Computed values

PBEsol on HSE06 geometries gives Be on Ga's site next to a vacancy of Ga in beta-Ga2O3 (C2/m) (charge -1, spin 1/2, on the Ga site with 4 O at a mean 1.84 Å and the Ga site with 6 O at a mean 2.00 Å, about C1 symmetry) (remark: this charge is never the stable one; the ground state is unsure) a N↑ − N↓ summed over all Be atoms of 0.00 electrons, a N↑ − N↓ summed over all Ga atoms of 0.01 electrons and a N↑ − N↓ summed over all O atoms of 0.99 electrons.